Simulation summary

Formula; Space group; Functional; Remark; Atomic volume [Å^3/atom]
O₄STe₃Zr₄; I4mm, #107; MACE-MPA-0+D3(BJ) (machine-learned potential); doubtful: it relaxed to a cell whose proportions differ from the given one's by over 8%; 17.5
CuGe₄La₂NiRu₂; C222, #21; SevenNet-0 (machine-learned potential); -; 18.7
Fr₂Te₃; Cmc2₁, #36; PET-MAD-S 1.6 (machine-learned potential); -; 48.0
AsGa₃NP; Imm2, #44; GGA-PBEsol; -; 17.6
Ga2Al3As3Sb2; I-4m2; r²SCAN; -; 25.4
In₂Se₆Zn₃; R3, #146; GGA-PBEsol; -; 24.9
AgZn4; C2/m; GGA-PBEsol; -; 14.5
Bi₄Ni₃PdZr₄; Fmm2, #42; rev-vdW-DF2; -; 22.7
GeN₂Sr; P2₁/c, #14; GGA-PBEsol; -; 15.0
Al₇As₃P₄; R3, #146; PET-MAD-S 1.6 (machine-learned potential); -; 21.5
AlGaHf₂Pt₁₂; I4/mmm, #139; r²SCAN+SOC; -; 15.4
Au₂Cu; I4/mmm, #139; MACE-MPA-0 (machine-learned potential); -; 16.1
AlFe₂Zr; Immm, #71; r²SCAN; doubtful: the cells may be in different spin or electronic states, so their differences needn't come from the stated change; 15.0
CdSn₆Te₈Zn; I4/mmm, #139; PET-MAD-S 1.6 (machine-learned potential); -; 30.9
Ag3Pd5; Imm2; EAM (force field); -; 15.5
AlNb; P4/nmm, #129; r²SCAN; -; 17.3